Calculated properties

| Compound | Space group | Method | Mixing energy relative to K2Te and Na2Te in the Fm-3m structure [meV atom⁻¹] |
|---|---|---|---|
| ordered K1.5Na0.5Te | P-4m2 | SCAN | 30.68 |